First-principles data

double perovskite Cs2AgInBr6 (Fm-3m)
functional: PET-MAD-S 1.6+D3(BJ) (machine-learned potential)
mean atomic volume: 33 Å3/atom